amorphous indium zinc oxide with an atomic In:Zn ratio of 1:2, O atom (bonded to 3 In and 1 Zn; 2.42 Å from the defect) at an O vacancy (charge 0; the missing O was bonded to 2 In and 2 Zn; nearest metals In at 1.5 Å, Zn at 1.9 Å, In at 2.6 Å, Zn at 3.0 Å and Zn at 3.0 Å) / LAK on r2SCAN geometries (remark: such values missed their lab check; a learned potential made the glass; the sign means little, as η is near 1) / quadrupole coupling C_Q of ¹⁷O 2.38 MHz